First-principles data

When Cl trapped at a vacancy of N in ZrN in Fm-3m (Cl next to 6 Zr and 12 N) is calculated with r²SCAN, the shortest Cl-Zr distance is 2.52 Å, the shortest Cl-N distance is 3.25 Å and the distance of Cl from the nearest ideal N site (a vacated one) is 0.00 Å.